Simulation summary

formula; symmetry; case; theory; remark; result; lab value
monoclinic ZnMg2O3; #9; (001)-plane biaxial strain: +2.4%; r²SCAN; -; "lattice parameter a 5.715 Å; cell parameter along the b axis 9.887 Å; c-axis length 5.528 Å; theoretical density 3.674 g cm⁻³; avg. NN distance rNN 1.981 Å; smallest first-neighbour distance of zinc 1.996 Å"; -
monoclinic TaSn2Se4Te2; #12; (001)-plane biaxial strain: +0.5%; MS-B86bl; -; calculated band-gap energy 0.00 eV; -
tetragonal NiFe2Mn2; #107; -; SevenNet-0 (machine-learned potential); -; lowest ω_opt(Γ) (< 0 if imaginary) 129.2 cm^-1; -
hexagonal ordered Mg0.75Hg0.25O; #187; -; HSE; -; "theoretical density 5.408 g cm⁻³; avg. NN distance rNN 2.060 Å; lattice parameter a 3.631 Å; c-axis length 9.075 Å; average Hg-site bond length (5 nearest neighbors) 2.259 Å"; -
FrAu2CuSe2; C2/m; -2% uniaxial strain along [010]; r²SCAN+D3(BJ)-ATM+SOC; -; cell volume per atom 30.8 Å³/atom; -
rhombohedral GeSb2S2Te2; #160; +3.6% [11-20]/[0001] shear strain; r²SCAN+rVV10; without LO-TO splitting; highest optical phonon frequency at Γ 249 cm^-1; -
rhombohedral Pb3SnSe2Te2; #160; -; rVV10; -; cell volume per atom 32.6 Å³/atom; -
Rb2CsKAg4Te4; C2/m; -; HSE; -; formation energy from the elements -0.77 eV/atom; -
ilmenite-type MnNaCl3; -; (11-20)-plane biaxial strain: +3%; GGA-PBEsol; -; net magnetic moment μ 1.00 μB per atom; -
tetragonal InBa2O3Br; #129; (001) biaxial strain, ε∥ = +2%, ε⊥ = 0; r²SCAN+D3(BJ); -; calculated Eg (direct) 2.820 eV; -
monoclinic CrAs2; #12; ε = +4.5% along [001], all other strain components zero; r²SCAN; -; lowest ω_opt(Γ) (< 0 if imaginary) 125.4 cm^-1; -
tetragonal Rb2SCl4I2; #139; -; GGA-PBEsol; -; calculated band-gap energy 0.80 eV; -
trigonal Nb2TaSi2C5; #156; -; HSE; -; formation energy from the elements -0.03 eV/atom; -
wurtzite CdSe; #186; (10-10)-plane biaxial strain: -1%; HSEsol; -; "calculated Eg (direct) 1.488 eV; E_strained − E_unstrained 1.327 meV atom⁻¹; avg. in-plane stress (+ = tension) -0.745 GPa"; unstrained CdSe (hexagonal, P63mc): band gap = 1.7 eV
hexagonal GaScCa; #194; -; HSE; -; formation energy from the elements -0.38 eV/atom; -
cubic Ag4PdCa; #216; -; r²SCAN+SOC; -; cell volume per atom 19.2 Å³/atom; -